First-principles data

Formula & Space group & System & Method & Result \\
\hline
monoclinic RhIr$_{3}$Si$_{4}$ & Pm & $\mathrm{V_{Si}}^{0}$ defect (site 3 of 4), calculated in a cell of 32 atoms & r²SCAN & density of states within about 0.4 eV of the Fermi level 0.419 states/eV per atom \\
β-MoGe$_{2}$ & I4/mmm & - & r²SCAN & density of states within about 0.4 eV of the Fermi level 0.203 states/eV per atom \\
hexagonal Co$_{6}$Ir & P$\bar{6}$m2 & $\mathrm{Pd_{Co}}$ defect (site 4 of 7), doped with 2.08% palladium & GGA-PBEsol & density of states within about 0.4 eV of the Fermi level 1.074 states/eV per atom; spin polarisation near the Fermi level -29.35 %; net spin moment of the cell 77.28 μB; largest spin moment on one atom 1.719 μB \\
Nb5Se4 & I4/m & Fe substituting for Nb (7-fold site), 1 in 15 & GGA-PBEsol & density of states within about 0.4 eV of the Fermi level 0.553 states/eV per atom; spin polarisation near the Fermi level -12.23 %; net spin moment of the cell 2.76 μB; largest spin moment on one atom 2.504 μB \\